[HSE06-D3(BJ)//r²SCAN+rVV10] Si(100)-(2×1), with one H on each dimer atom, etch step (*Si)2(*SiH)SiF + HF(g) → (*Si)(*SiH)SiF2 + *SiH (HF breaking the Si-Si back bond), 1.18 nm² cell (remark: r2SCAN+rVV10 missed its lab check on barriers): barrier height measured from the adsorbed state = 1.72 eV, transition-state energy relative to the separated reactants = 1.39 eV, reverse barrier = 2.04 eV
[ωB97M-V//r²SCAN+rVV10] methyl-functionalized amorphous SiO2 (model of SiOCH) with 2.8 Si-CH3/nm² and 1.4 OH/nm², reaction C3H9Si* + H2 → C3H10Si + H* at a full inhibitor layer of (diethylamino)trimethylsilane (bound by SiMe3(NEt2) + H* → SiC3H9* + C4H11N; 0.7 per nm²), cell footprint 1.45 nm² (remark: r2SCAN+rVV10 missed its lab check on layers' densities and losses; one patch of a glass that a learned potential made; the slab may have a lower form): barrier height measured from the adsorbed state = 2.76 eV, transition-state energy relative to the separated reactants = 2.67 eV, reaction energy to the adsorbed products, relative to the separated reactants = 0.88 eV, reaction energy between isolated reactants and isolated products = 1.37 eV, energy of desorption of the volatile product = 0.50 eV